Calculated properties

DFT-PBEsol gives tetragonal VRuSi in No. 107 (remark: without LO-TO splitting) a highest Γ-point phonon frequency of 395 cm^-1.

SevenNet-l3i5 (machine-learned potential) gives trigonal Ta2CN in No. 164 a V/N of 11.3 Å³ per atom.